crystal; case; method; remark; result
aqueous-phase Si–H hydrolysis by H2O in the Si(SiH₃)(OH)₂-H cluster model of Si; 3 further explicit waters, in pure water, associative path; LC-ωPBE-D3(BJ)/SMD//B3LYP-D4; this method missed its lab check; "Gibbs free energy of association of the separated reactants into the reactant complex at 25 °C 11.0 kJ/mol; Gibbs energy of the addition intermediate at 25 °C measured from the isolated reactants 93.5 kJ/mol; Gibbs energy change from the separated reactants to transition state 2 (Si–H bond scission accompanied by hydrogen transfer) at 25 °C 97.6 kJ/mol; product-complex free energy at 25 °C, referenced to the free reactants -67.7 kJ/mol"
the aqueous cleavage of the Si-Si bond of Si(OH)-Si across the dimer of a nine-atom cage cut from Si(100) and capped with H (a cluster model of silicon) by HF; 3 further explicit waters, etchant at 1 mol/L, associative path; LC-ωPBE-D3(BJ)/SMD//B3LYP-D4; this method missed its lab check; "Gibbs free energy of association of the separated reactants into the reactant complex at 25 °C 18.3 kJ/mol; Gibbs free energy of the first intermediate (adduct) relative to the separated reactants at 25 °C 60.3 kJ/mol; Gibbs energy change from the separated reactants to transition state 2 (Si–Si bond scission) at 25 °C 77.4 kJ/mol; relative Gibbs energy ΔG of INT2 (bond cleaved, incoming group bound to the central atom, 25 °C, separated reactants as zero) 66.8 kJ/mol; ΔG‡ of TS3 (step with 2 H transfers) with respect to the separated reactants at 25 °C 62.7 kJ/mol; product-complex free energy at 25 °C, referenced to the free reactants -73.4 kJ/mol"
wet chemical oxidation of the Si-Si bond of Si(SiH₃)₂F-SiH₃ (Si cluster model) with aqueous H₂O₂; 3 further explicit waters, etchant at 1 mol/L, multistep oxidation; ωB97M-V/C-PCM//B3LYP-D4; this method missed its lab check; "Gibbs free energy of association of the separated reactants into the reactant complex at 25 °C 26.4 kJ/mol; Gibbs energy of the addition intermediate at 25 °C measured from the isolated reactants 59.0 kJ/mol; Gibbs free energy of TS2 (Si–O formation, Si–Si and O–O cleavage, H transfer) relative to the separated reactants at 25 °C 84.1 kJ/mol; product-complex free energy at 25 °C, referenced to the free reactants -498.6 kJ/mol"
oxidation of the Si–Si bond in the silicon cluster model SiH(SiH₃)F-SiH₃ by HO₂⁻ in aqueous solution; 3 further explicit waters, etchant at 1 mol/L, multistep oxidation; r2SCAN-D4/SMD//B3LYP-D4; this method missed its lab check; "Gibbs free energy of association of the separated reactants into the reactant complex at 25 °C 14.4 kJ/mol; Gibbs free energy of the first intermediate (adduct) relative to the separated reactants at 25 °C 12.5 kJ/mol; Gibbs energy of the second transition state relative to the separated reactants (Si-O forms and Si-O breaks, 25 °C) 17.8 kJ/mol; Gibbs energy of the second intermediate relative to the separated reactants (with the bond whole, 25 °C) -1.9 kJ/mol; Gibbs energy of the third transition state relative to the separated reactants (Si-O forms and Si-O breaks, 25 °C) 18.6 kJ/mol; G(INT3, adduct) − G(separated reactants) at 25 °C -34.0 kJ/mol"